Computed values

crystal; symmetry; method; result
Ba2SrOs3Ir3B6; I-4m2, #119; DFT (r2SCAN); bulk modulus 103 GPa
CaSc2Hf3Pt4Sn3Bi2Te; P-4m2; DFT (r2SCAN); "density 10.17 g/cm³; energy above competing phases 43 meV/atom; cohesive energy 5.40 eV/atom; states at Fermi level 0.04 per eV per atom"
CoMn3N4; Cmmm, #65; DFT (r2SCAN); volume 8.8 Å³/atom
Ba2HfNbO6; Fm-3m, #225; DFT (PBEsol); formation energy -3.16 eV/atom